Simulation summary

[ωB97X-V] transition state of the gas-phase ligand exchange MoOF4 + SiH3N(CH3)2 → MoO(N(CH3)2)F3 + SiH3F, S = 0 pathway: r(Si–F) for the bond being formed = 1.79 angstrom, Mayer bond order of the developing silicon–fluorine bond = 0.64
[r2SCAN+rVV10//rev-vdW-DF2] monoclinic VBr2 (C2/m, No. 12) (remark: not checked against measurements; open d shells are described poorly without a U): Gibbs free energy of formation at 200 °C from solid V and Br2 gas at 1 bar (harmonic approximation) = -1.220 eV/atom, Gibbs free energy of formation at 300 °C from solid V and Br2 gas at 1 bar (harmonic approximation) = -1.165 eV/atom, Gibbs free energy of formation at 400 °C from solid V and Br2 gas at 1 bar (harmonic approximation) = -1.112 eV/atom
[harmonic transition-state theory on RPBE//rev-vdW-DF2] the reaction CCN* → C2* + N* on Ru/Si-terminated CsCl-type RuSi(110) (remark: a much lower path may exist): log10 of the forward rate constant in s⁻¹ at 200 °C = -14.2, log10 of the forward rate constant in s⁻¹ at 300 °C = -9.7, log10 of the forward rate constant in s⁻¹ at 400 °C = -6.5, log10 of the site-normalized backward rate constant in s⁻¹ at unit coverages, 300 °C = -0.5
[r2SCAN+rVV10] polar orthorhombic (Pca21) HfO2 with Sm on 18.8% of the cation sites and compensating vacancies on 4.69% of the O sites, stress-free, one quasi-random Hf26Sm6O61 cell, single domain, axis 1 the long one and 3 along the polarization as counted from fluorite (remark: the polar phase is strongly distorted): clamped-ion e33 = 0.37 C/m², internal-strain term of e33 = -1.08 C/m², clamped-ion C33 = 424 GPa